compound; space group; theory; remark; E_f [eV per atom]
niobium cobalt palladium silicide (NbCoPdSi₂); I4̄m2, No. 119; TM; -; -0.55
Zn-Hf-Bi compound ZnHfBi; P4/nmm, No. 129; HSE06; -; -0.23
ordered Mo₀.₅W₀.₅C; P1̄, No. 2; HSE06; -; 0.35
Hf-V-Ru compound Hf₂VRu; P4/mmm, No. 123; PBEsol; not the ground state; -0.28
La-Ag-In-Ga compound LaAgInGa₂; Imm2, No. 44; MS0; -; -0.55
silver zinc zirconium telluride (Ag₂ZnZrTe₄); I4̄, No. 82; r2SCAN+SOC; doubtful: it includes the strain energy of another functional's geometry; -0.46
scandium indium tungsten oxide (ScInW₂O₈); P3̄m1, No. 164; PBEsol; -; -2.30
indium cobalt nickel antimonide (In₂CoNiSb₂); R3m, No. 160; HSE06; -; -0.08
yttrium platinum silicide (YPt₂Si₂); I4/mmm, No. 139; r²SCAN; -; -1.10
tantalum nickel arsenide (TaNi₂As₂); P3̄m1, No. 164; PBEsol; -; -0.32
Na₂TlPO₄; Imm2, No. 44; r²SCAN; -; -2.06
K₂CaH₃F; Immm, No. 71; HSE06; -; -1.11
ordered CaZnSi₀.₅Ge₀.₅; C2/m, No. 12; optB88-vdW; doubtful: it includes the strain energy of another functional's geometry; -0.56
LaNaOTe; P4/nmm, No. 129; HSE06; -; -2.32
Hf4CN3; I4/mmm; HSE06; -; -1.65
Ca-Sc-Pt compound CaSc₂Pt₃; P4/mmm, No. 123; optB88-vdW; doubtful: it includes the strain energy of another functional's geometry; -1.24
Mo-Ir-Cu compound MoIr₂Cu; I4/mmm, No. 139; HSE06; -; -0.15
Zr-Ru-Ag compound ZrRuAg₂; I4/mmm, No. 139; BEEF-vdW; -; -0.09
Sc6Sn2N; Fm-3m; PBEsol; -; -0.92
K₂NaH₂F; Cm, No. 8; HSE06; doubtful: it includes the strain energy of another functional's geometry; -1.04
NaCuHgSiSSe₃; P1, No. 1; HSE06; -; -0.59
Zr-In compound Zr₃In; Pm3̄n, No. 223; PBEsol; -; -0.28
Pd-Pt-Sn compound PdPt₃Sn₄; Pm, No. 6; r²SCAN; -; -0.54
ordered Cd₀.₅Hg₀.₅S₀.₅Te₀.₅; Cm, No. 8; HSE06; -; -0.44
lutetium sulfide (Lu₃S₄); C2/m, No. 12; WC; doubtful: it includes the strain energy of another functional's geometry; -2.16
WSi3C4; Amm2; HSE06; -; 0.20
Li₂ScBS₄; I4̄, No. 82; PBEsol; -; -1.17
barium lanthanum cobalt oxide (BaLaCoO₄); I4mm, No. 107; RPA@r2SCAN; -; -2.55
MgW2Si2; P4/mbm; SOGGA; -; -0.15
CuPbSb; P213; PBEsol+D3(BJ); -; 0.12
Rh2ZnMg; P4/mmm; HSE06; -; -0.58
HgZnSeS; Cc; r²SCAN; -; -0.57